Calculated properties

G0W0@HSE06 with spin-orbit coupling run on diyttrium tritelluride in P-4m2 finished: E_inv (G0W0, negative for inverted bands) = 0.90 eV, classification margin from one-shot GW = 0.90 eV
G0W0@HSE06 with spin-orbit coupling run on PtSe in P42/mmc finished: E_inv (G0W0, negative for inverted bands) = 1.32 eV, classification margin from one-shot GW = 1.32 eV